ZnCd2Ga2GeO8 (No. 8)
functional: SevenNet-0 (machine-learned potential)
highest zone-centre vibration of the computed cell: 641.2 cm⁻¹

ZrSiC2 (No. 186)
functional: HSE06@PBE
computed smallest direct gap: 1.663 eV